{"compound": "CuZr2Si2AsTe", "space_group": "No. 129", "method": "r2SCAN+rVV10", "ΔEf [eV per atom]": -0.79}
{"compound": "Gd25Mo3O48", "space_group": "R-3", "method": "r²SCAN", "ΔEf [eV per atom]": -3.42}
{"compound": "Ga3Cu6Zr17Sc2Si25S4", "space_group": "No. 38", "method": "r²SCAN", "ΔEf [eV per atom]": -0.82}
{"compound": "ZnBa4O5", "space_group": "No. 44", "method": "r²SCAN", "ΔEf [eV per atom]": -2.50}
{"compound": "Ba4N2I", "space_group": "No. 166", "method": "r2SCAN+rVV10", "ΔEf [eV per atom]": -1.01}
{"compound": "Ag3MgAu6Al2O6", "space_group": "Cm", "method": "r²SCAN", "ΔEf [eV per atom]": -1.27}
{"compound": "Cs2Zr9Ru12Al5Sb2", "space_group": "P-4m2", "method": "r²SCAN", "ΔEf [eV per atom]": -0.70}
{"compound": "V2SnBr6", "space_group": "No. 12", "method": "r2SCAN+rVV10", "ΔEf [eV per atom]": -1.05}
{"compound": "Sc2Ca7O10", "space_group": "No. 63", "method": "r²SCAN", "ΔEf [eV per atom]": -3.35}
{"compound": "La27As22Te7", "space_group": "No. 12", "method": "r2SCAN+rVV10", "ΔEf [eV per atom]": -1.82}
{"compound": "Nb8SnO21", "space_group": "No. 13", "method": "r²SCAN", "ΔEf [eV per atom]": -2.80}
{"compound": "Y2S3", "space_group": "No. 70", "method": "r2SCANh", "ΔEf [eV per atom]": -2.44, "lab value": "Y2S3 (P21/m): formation enthalpy -1180 kJ/mol (298 K)"}
{"compound": "GaGd4Te3", "space_group": "No. 13", "method": "r²SCAN", "ΔEf [eV per atom]": -1.38}
{"compound": "BiCaO2Cl", "space_group": "No. 11", "method": "r2SCAN+rVV10", "ΔEf [eV per atom]": -2.29}
{"compound": "Re3VTa2", "space_group": "No. 194", "method": "r²SCAN", "ΔEf [eV per atom]": -0.24}
{"compound": "Os3NiCa2", "space_group": "No. 194", "method": "r²SCAN", "ΔEf [eV per atom]": 0.01}
{"compound": "AlTaGe", "space_group": "No. 63", "method": "r²SCAN", "ΔEf [eV per atom]": -0.20}
{"compound": "UO2(SeO4)", "space_group": "P-1", "method": "r2SCAN+D4", "ΔEf [eV per atom]": -1.90, "lab value": "UO2(SeO4) (α): formation enthalpy -1539.3 kJ/mol (single crystal, 298.15 K, solution calorimetry)"}
{"compound": "SnPd3GeSb", "space_group": "No. 62", "method": "r²SCAN", "ΔEf [eV per atom]": -0.41}
{"compound": "NbTaSi", "space_group": "No. 62", "method": "r²SCAN", "ΔEf [eV per atom]": -0.64}
{"compound": "Zr5Tl6C4", "space_group": "P-3m1", "method": "r²SCAN", "ΔEf [eV per atom]": -0.57}
{"compound": "GeS", "space_group": "No. 186", "method": "optB86b-vdW", "ΔEf [eV per atom]": -0.31, "lab value": "GeS (Pnma): formation enthalpy -69 kJ/mol, or -0.358 eV/atom (298 K)"}
{"compound": "Nb8LiO16", "space_group": "No. 2", "method": "r2SCANh", "ΔEf [eV per atom]": -2.73}
{"compound": "Pt2MgSr2", "space_group": "No. 71", "method": "r²SCAN", "ΔEf [eV per atom]": -0.83}
{"compound": "Sr3LaAl2Ta2O12", "space_group": "Pn-3m", "method": "r²SCAN", "ΔEf [eV per atom]": -3.33}
{"compound": "Cd7Mg16Sb2Te23", "space_group": "No. 1", "method": "HSEsol", "ΔEf [eV per atom]": -0.79}
{"compound": "BiNb7Mo4O32", "space_group": "P1", "method": "HSE06", "ΔEf [eV per atom]": -2.25}
{"compound": "Ni3Al2Si3", "space_group": "P4/nmm", "method": "r²SCAN", "ΔEf [eV per atom]": -0.50}
{"compound": "Co9Fe12Ge2C6", "space_group": "No. 225", "method": "PBEsol", "ΔEf [eV per atom]": -0.06}
{"compound": "Cr3Gd2O12", "space_group": "No. 15", "method": "r²SCAN", "ΔEf [eV per atom]": -2.43}
{"compound": "CoPt2", "space_group": "P63mc", "method": "r²SCAN", "ΔEf [eV per atom]": -0.10}
{"compound": "PrClF2", "space_group": "No. 11", "method": "r2SCAN+rVV10", "ΔEf [eV per atom]": -3.90}